First-principles data

amorphous SiO2 with 4.1 OH per nm², reaction [C4H7O2]* + HfCl4 → Cl* + [C4H7O2]HfCl3 at a full inhibitor layer of butanoic acid (bound by nPrCOOH + OH* → C4H7O2* + H2O; 3.4 per nm²), less one molecule per cell,, 1.45 nm² cell / optB88-vdW//r2SCAN+rVV10 (remark: not checked against measurements; a higher saddle may lie on the way; an unconfirmed saddle; one patch of a glass that a learned potential made; the slab has a lower form) / TS energy relative to separated reactants: 0.04 eV / transition-state energy relative to the adsorbed state: 1.82 eV
bare W(110), reaction Hf(NMe2)4 → C8H23HfN4* + H* (by C-H scission; Hf(NMe2)4 = tetrakis(dimethylamido)hafnium) at a full inhibitor layer of isopropanol (bound by iPrOH → C3H7O* + ½ H2; 4.0 per nm²), 1.48 nm² cell / optB88-vdW//r2SCAN+rVV10 (remark: not checked against measurements) / TS energy relative to separated reactants: 0.76 eV / transition-state energy relative to the adsorbed state: 1.65 eV / shift of the transition-state energy by the inhibitor, inhibited less uninhibited surface, each at its best site: 3.69 eV
a-Al2O3 slab with 7.2 surface OH per nm², reaction O-H* + Mo(PhEt)2 → O-Mo(PhEt)(PhEt·H)* (Mo(PhEt)2 = bis(ethylbenzene)molybdenum) at a full inhibitor layer of acetylacetone (enol) (bound by Hacac + OH* → C5H7O2* + H2O; 3.6 per nm²), less one molecule per cell,, 1.11 nm² of surface per supercell / optB88-vdW//r2SCAN+rVV10 (remark: not checked against measurements; a lower path may exist; an unconfirmed saddle; one patch of a glass that a learned potential made; the slab has a lower form) / TS energy relative to separated reactants: 2.04 eV / shift of the transition-state energy by the inhibitor, inhibited less uninhibited surface, each at its best site: 2.01 eV
bare Ru(0001), reaction HfCl4 → HfCl3* + Cl* at a full inhibitor layer of iodoethane (bound by EtI → C2H4* + I* + ½ H2; 2.5 per nm²), 1.57 nm² cell / rev-vdW-DF2//r2SCAN+rVV10 (remark: not checked against measurements; an unconfirmed saddle; the inhibitors move aside, over an unknown barrier) / TS energy relative to separated reactants: 0.53 eV / transition-state energy relative to the adsorbed state: 0.86 eV / shift of the transition-state energy by the inhibitor, inhibited less uninhibited surface, each at its best site: 2.85 eV
a-Si3N4 with 4.3 NH2/nm² and 4.3 NH/nm², reaction [C5H7O2]* + Mo(C6H6)2 → [C5H7O2]Mo(C6H6)* + C6H6 at a full inhibitor layer of acetylacetone (enol) (bound by Hacac + NH2* → C5H7O2* + NH3; 3.4 per nm²), 1.16 nm² of surface per supercell / HSE06-D3(BJ)//r2SCAN+rVV10 (remark: not checked against measurements; a structure isn't fully relaxed; from a constrained structure, not a true saddle; its edge-sharing tetrahedra may be unusually reactive; one patch of a glass that a learned potential made; the slab has a lower form; the top may be a constrained point on the way into the layer) / TS energy relative to separated reactants: 1.34 eV
clean copper (111) surface, reaction C5H4N* + H2 → pyridine + H* at a full inhibitor layer of pyridine (bound by pyridine → C5H4N* + ½ H2; 4.7 per nm²), 1.48 nm² of surface per supercell / rev-vdW-DF2//r2SCAN+rVV10 (remark: r2SCAN+rVV10 missed its lab check on layers' densities and losses) / TS energy relative to separated reactants: 0.84 eV / maximum activation energy from any minimum along the reaction path: 0.68 eV / reaction energy to the adsorbed products, relative to the separated reactants: -0.66 eV / reaction energy including product desorption, relative to the separated reactants: -0.15 eV / byproduct desorption energy, E_des: 0.51 eV
clean TiN(100) surface, reaction Mo(PhEt)2 → C16H19Mo* + H* (by C-H scission, on the surface's metal atoms; Mo(PhEt)2 = bis(ethylbenzene)molybdenum) at a full inhibitor layer of aniline (bound by aniline → C6H6N* + ½ H2; 4.5 per nm²), less one molecule per cell,, 1.78 nm² of surface per supercell / rev-vdW-DF2//r2SCAN+rVV10 (remark: not checked against measurements; a structure isn't fully relaxed; other bonds change too) / TS energy relative to separated reactants: 1.02 eV / shift of the transition-state energy by the inhibitor, inhibited less uninhibited surface, each at its best site: 0.83 eV / reaction energy to the adsorbed products, relative to the separated reactants: 0.91 eV
amorphous SiBCN with 8% H (modelled as Si28B24N54C8H10), reaction Si-N + NH3 → Si-NH2 + H-N of one molecule with one Si-N bond, at one 1.75 Å bond picked as typical, with the attacked Si bonded to 4 N, and the leaving N to 3 Si at angles of 99° and 125° to the bond / PBE0-D3(BJ) on r2SCAN+rVV10 geometries (remark: barely checked against measurements; the glass is a bond-switching model; this glass's gap and easiest reactions may be those of defects; probably about 0.2 eV too low, to judge by coupled cluster on molecules; the attacked bond doesn't fully break) / ETS (vs. free gas + empty glass): 3.96 eV / energy barrier relative to the most stable pre-reaction complex at the bond: 4.58 eV